Calculated properties

[r2SCAN+SOC] Au₂Sb(112̄0) surface (P6₃/mmc, #194), 6.2 Å thick film: work function Φ = 4.71 eV
[MS-PBEl] BaPd₂SnSb(100) surface (P4/nmm, #129), 9.3 Å thick film (remark: doubtful: it includes the strain energy of another functional's geometry): surface energy σ = 0.73 J/m2
[r2SCAN+D3(BJ)-ATM] InAl₅ (P4/mmm, #123), neutral indium-on-aluminum antisite defect (site 3 of 3), 54-atom simulation cell, In-rich chemical potentials: formation energy E_f = 0.51 eV
[PBEsol] Co₅Sn₇ (I4mm, #107): DOS near EF (about ±0.4 eV) = 0.627 states/eV per atom